Simulation summary

crystal; symmetry; functional; result
C₉H₁₃NO₅; P1̄, no. 2; r2SCAN+rVV10; average volume per atom 8.6 Å³ per atom
Mo₃Zr₂Ge₄; P2₁/c, no. 14; r2SCAN meta-GGA; "zz component of the Zr electric-field-gradient tensor in its principal axis system -1.72 ×10²¹ V/m²; asymmetry parameter of the electric field gradient at Zr 0.33; Zr quadrupolar coupling magnitude 7.32 MHz; highest zero-field quadrupole resonance frequency of the Zr nuclei 2.15 MHz"
Ag₃KF₄; Pm3̄n, no. 223; HSE06 hybrid DFT; "calculated minimum vertical gap between the valence and conduction bands 1.96 eV; calculated band gap with SOC 1.92 eV"
CeCo2Cl8; C2/c; r2SCAN+U+rVV10; "formation energy relative to the convex hull 48 meV/atom; crystallographic density Dx 3.54 g cm⁻³"
CaCu12; I4/mmm; r2SCAN meta-GGA; D(EF) 0.31 per eV per atom
K3Mg20In14; Pm-3m; r2SCAN meta-GGA; "shear modulus 26.7 GPa; Young's modulus 65.8 GPa; Poisson's coefficient ν 0.23; crystallographic density Dx 3.98 g cm⁻³; modulus of hydrostatic compression 41.0 GPa; universal anisotropy 0.00"
Bi₂CuZr₆; P6̄2m, no. 189; r2SCAN meta-GGA; "Bi quadrupolar coupling magnitude 80.1 MHz; highest zero-field quadrupole resonance frequency of the Bi nuclei 13.4 MHz"
AgTh₂; I4/mcm, no. 140; r2SCAN meta-GGA; ρλ product along the least favorable axis 14.7 ×10⁻¹⁶ Ω m²